{"compound": "C7H4EuO5P", "space_group": "Pna21", "method": "r2SCAN+rVV10", "occupation n_2p per C atom": 2.7, "occupied C 2p band center relative to the valence band maximum [eV]": -4.40, "occupation n_3p per P atom": 1.3, "occupied P 3p band center relative to the valence band maximum [eV]": -5.45, "occupation n_2p per O atom": 4.8, "occupied O 2p band center relative to the valence band maximum [eV]": -3.08}
{"compound": "La2IrPt3Sb4 (lanthanum iridium platinum antimonide)", "space_group": "P-4m2, no. 115", "method": "DFT-r2SCAN", "occupation n_5d per La atom": 2.1, "mean energy of the filled lanthanum 5d states measured from the Fermi level [eV]": -2.66, "occupation n_4f per La atom": 0.2, "mean energy of the filled lanthanum 4f states measured from the Fermi level [eV]": -1.82, "occupation n_5d per Ir atom": 8.2, "mean energy of the filled iridium 5d states measured from the Fermi level [eV]": -2.45}
{"compound": "C4H7O2N", "space_group": "P21", "method": "r2SCAN+rVV10", "occupation n_2p per N atom": 3.5, "occupied N 2p band center relative to the valence band maximum [eV]": -6.07}
{"compound": "SrRuRhSb2 (strontium ruthenium rhodium antimonide)", "space_group": "I-4m2, no. 119", "method": "DFT-r2SCAN", "occupation n_5p per Sb atom": 3.6, "mean energy of the filled antimony 5p states measured from the Fermi level [eV]": -4.05}
{"compound": "Zr-Pd-Au compound Zr2PdAu", "space_group": "P4/mmm, no. 123", "method": "DFT-r2SCAN", "occupation n_4d per Zr atom": 3.1, "mean energy of the filled zirconium 4d states measured from the Fermi level [eV]": -2.04, "occupation n_4d per Pd atom": 9.2, "mean energy of the filled palladium 4d states measured from the Fermi level [eV]": -3.41, "occupation n_5d per Au atom": 9.5, "mean energy of the filled gold 5d states measured from the Fermi level [eV]": -5.38}
{"compound": "Ta-Pt compound Ta2Pt", "space_group": "Fmmm, no. 69", "method": "DFT-r2SCAN", "occupation n_5d per Ta atom": 4.0, "mean energy of the filled tantalum 5d states measured from the Fermi level [eV]": -2.23, "occupation n_5d per Pt atom": 8.8, "mean energy of the filled platinum 5d states measured from the Fermi level [eV]": -4.10}
{"compound": "Li2BaSrH6", "space_group": "Fm-3m", "method": "DFT-r2SCAN", "occupation n_5p per Ba atom": 6.0, "occupied Ba 5p band center relative to the valence band maximum [eV]": -12.07, "occupation n_1s per H atom": 1.6, "occupied H 1s band center relative to the valence band maximum [eV]": -2.12}
{"compound": "Tb4Fe3B6 (terbium iron boride)", "space_group": "C2/m, no. 12", "method": "DFT-r2SCAN", "occupation n_5d per Tb atom": 2.2, "mean energy of the filled terbium 5d states measured from the Fermi level [eV]": -2.35, "occupation n_3d per Fe atom": 6.7, "mean energy of the filled iron 3d states measured from the Fermi level [eV]": -2.33, "occupation n_2p per B atom": 2.5, "mean energy of the filled boron 2p states measured from the Fermi level [eV]": -4.53}
{"compound": "Y3VO6 (yttrium vanadium oxide)", "space_group": "R-3, no. 148", "method": "r2SCAN+U", "occupation n_4d per Y atom": 1.2, "occupied Y 4d band center relative to the valence band maximum [eV]": -4.21, "occupation n_3d per V atom": 3.1, "occupied V 3d band center relative to the valence band maximum [eV]": -2.30, "occupation n_2p per O atom": 5.0, "occupied O 2p band center relative to the valence band maximum [eV]": -3.69}
{"compound": "LaZnGe (lanthanum zinc germanide)", "space_group": "P63/mmc, no. 194", "method": "DFT-r2SCAN", "occupation n_4s per Ge atom": 1.5, "mean energy of the filled germanium 4s states measured from the Fermi level [eV]": -8.59, "occupation n_4p per Ge atom": 3.4, "mean energy of the filled germanium 4p states measured from the Fermi level [eV]": -2.27}
{"compound": "Mn-Au-In compound Mn2Au6In", "space_group": "C2/m, no. 12", "method": "DFT-r2SCAN", "occupation n_5p per In atom": 2.6, "mean energy of the filled indium 5p states measured from the Fermi level [eV]": -4.04}
{"compound": "Sr2PbSnO6", "space_group": "P21/c", "method": "DFT-r2SCAN", "occupation n_6s per Pb atom": 0.9, "occupied Pb 6s band center relative to the valence band maximum [eV]": -6.93, "occupation n_6p per Pb atom": 0.9, "occupied Pb 6p band center relative to the valence band maximum [eV]": -3.12, "occupation n_5s per Sn atom": 0.6, "occupied Sn 5s band center relative to the valence band maximum [eV]": -6.02}
{"compound": "Hf2Rh2Cu2InAl", "space_group": "P-4m2, no. 115", "method": "DFT-r2SCAN", "occupation n_5d per Hf atom": 3.0, "mean energy of the filled hafnium 5d states measured from the Fermi level [eV]": -2.81, "occupation n_4d per Rh atom": 8.4, "mean energy of the filled rhodium 4d states measured from the Fermi level [eV]": -2.84, "occupation n_3d per Cu atom": 9.7, "mean energy of the filled copper 3d states measured from the Fermi level [eV]": -3.55}
{"compound": "La2Zn5Si3 (lanthanum zinc silicide)", "space_group": "P-4m2, no. 115", "method": "DFT-r2SCAN", "occupation n_5d per La atom": 2.7, "mean energy of the filled lanthanum 5d states measured from the Fermi level [eV]": -2.48, "occupation n_4f per La atom": 0.2, "mean energy of the filled lanthanum 4f states measured from the Fermi level [eV]": -1.71, "occupation n_3d per Zn atom": 9.9, "mean energy of the filled zinc 3d states measured from the Fermi level [eV]": -7.52}
{"compound": "Ca-La-Ru compound CaLa3Ru", "space_group": "P1, no. 1", "method": "DFT-r2SCAN", "occupation n_5d per La atom": 2.2, "mean energy of the filled lanthanum 5d states measured from the Fermi level [eV]": -1.38, "occupation n_4f per La atom": 0.1, "mean energy of the filled lanthanum 4f states measured from the Fermi level [eV]": -1.65, "occupation n_4d per Ru atom": 7.4, "mean energy of the filled ruthenium 4d states measured from the Fermi level [eV]": -2.31}
{"compound": "Cs3CuSn4", "space_group": "Pmmn", "method": "DFT-r2SCAN", "occupation n_5p per Cs atom": 6.0, "occupied Cs 5p band center relative to the valence band maximum [eV]": -9.61, "occupation n_3d per Cu atom": 9.8, "occupied Cu 3d band center relative to the valence band maximum [eV]": -2.19, "occupation n_5s per Sn atom": 1.6, "occupied Sn 5s band center relative to the valence band maximum [eV]": -6.07}